compound  symmetry  system  functional  remark  (PF/τ)_max (300 K) [×10¹⁰ W/(m K² s)]  (PF/τ)_max (600 K) [×10¹⁰ W/(m K² s)]  (PF/τ)_max (900 K) [×10¹⁰ W/(m K² s)]
C8H6CdClN3O3S  P21  electrons  HSE06 + spin-orbit coupling  The electrons are so heavy that they may hop rather than move in bands, which the calculation assumes  4.5  4.7  4.0